Computed values

SrCuIrO$_5$ (C2/c) / r²SCAN+U / nearest neighbours (Cu–O): 1.87 Å / nearest neighbours (Ir–O): 1.91 Å / nearest neighbours (Sr–O): 2.51 Å
CrPt$_2$Al$_4$ (R-3m) / DFT-r2SCAN / nearest neighbours (Pt–Al): 2.52 Å / nearest neighbours (Cr–Al): 2.67 Å